Calculated properties

## LiMoAsS [R3m]
AFQMC on cohesion (against r2SCAN+rVV10) results
correction by AFQMC to the cohesive energy: 0.21 eV per atom

## Sc3CoPd4SbTe3 [R3m]
r2SCAN results
energy of formation: -0.8 eV/atom

## YCo2Cu3 [Pmma]
r2SCAN results
remark: the magnetic order is undecided
largest atomic moment: 1.65 μB
magnetisation: 0.35 T
size of the spin polarisation at Fermi level: 34 %

## K2HgZnH4 [I-42m]
r2SCAN results
volume: 20 Å³/atom

## W3O5 [Pnma]
HSE06 results
theoretical band gap: 0.5 eV

## Mn2Co [I4/mmm]
r2SCAN results
bulk modulus: 122 GPa

## Ca2Bi2SiO4(PO4)2 [P1]
r2SCAN+rVV10 results
net moment: 0.0 μB/atom

## Cs4CuAlTe4 [I222]
derived from r2SCAN and from the RPA on formation and cohesion (on r2SCAN's orbitals) results
disagreement between the RPA's formation energy and the functional's: 0.04 eV per atom

## Pd3H2 [R-3c]
r2SCAN results
density: 10.57 g/cm³
energy above competing phases: 27 meV/atom
cohesive energy: 3.46 eV/atom
states at Fermi level: 0.26 per eV per atom

## TeSeO4 [Ima2]
r2SCAN results
bulk modulus: 35 GPa

## SrCa(CO3)2 [R-3]
the RPA on formation and cohesion (on r2SCAN's orbitals) results
formation energy by the RPA: -2.43 eV per atom
cohesive energy by the RPA: 5.63 eV per atom

## BiNbO3 [F-43m]
r2SCAN+rVV10 results
volume: 15 Å³/atom

## ScZr3N5 [Pnma]
r2SCAN results
energy of formation: -1.8 eV/atom

## ZnAlGeN3 [P21]
r2SCAN results
energy of formation: -0.8 eV/atom

## TiSeF8 [P-421c]
r2SCAN+rVV10 results
theoretical band gap: 5.2 eV

## Sr3Y2Sb4 [I-4]
r2SCAN results
energy of formation: -1.2 eV/atom

## ScSb3S6 [Pnma]
r2SCAN+rVV10 results
density: 4.23 g/cm³
energy above competing phases: 12 meV/atom
cohesive energy: 3.89 eV/atom

## Y3FeNi [C2/m]
LDA results
density: 6.08 g/cm³
energy above competing phases: 55 meV/atom
states at Fermi level: 1.12 per eV per atom

## NdS2 [Pnma]
r2SCAN results
density: 5.21 g/cm³
energy above competing phases: 0 meV/atom
measured: NdS2 (tetragonal): density = 5.34 g/cm³

## molybdenum monoxide [P-3m1]
r2SCAN results
energy of formation: -1.4 eV/atom

## YPtGe [I41md]
r2SCAN results
net moment: 0.0 μB/atom

## Mg2AlNbO6 [R3]
r2SCAN results
volume: 10 Å³/atom

## CrAgIn8 [P4/nmm]
r2SCAN results
density: 7.56 g/cm³
cohesive energy: 2.53 eV/atom
states at Fermi level: 0.37 per eV per atom

## W5Be4B4 [I4/mmm]
r2SCAN results
net moment: 0.0 μB/atom

## NaLi4Sc6Cr3O6(CO3)10 [P-1]
HSE06 results
theoretical least direct gap: 4.53 eV

## Ca5GeP2 [Cmce]
r2SCAN results
theoretical least direct gap: 1.10 eV

## MgCoN [P42/mmc], double counting: fixed, bands: pbesol, kelvin: 600
PBEsol+DMFT at 600 K with a fixed double counting, paramagnetic results
paramagnet's gap by DMFT: 0.0 eV
mass enhancement by DMFT: 3.19
electronic heat capacity coefficient γ by DMFT, per formula unit: 21.7 mJ/(mol K²)
paramagnet's largest lasting local moment along one axis by DMFT: 1.05 μB
largest instantaneous local moment along one axis by DMFT: 1.67 μB

## Tl9BiTe6 [I4/m]
r2SCAN+rVV10 results
energy of formation: -0.4 eV/atom

## FeScTaO5 [P21/c]
r2SCAN+U results
energy of formation: -3.0 eV/atom

## ZnHfMoO6 [Pbcn]
r2SCAN results
theoretical least direct gap: 2.54 eV

## CoAu2Mo2Te5 [R-3m]
r2SCAN+rVV10 results
density: 8.74 g/cm³
energy above competing phases: 349 meV/atom
cohesive energy: 3.58 eV/atom
states at Fermi level: 0.56 per eV per atom

## Mg19SbCN9S2 [P63/mmc]
HSE06 results
theoretical band gap: 0.9 eV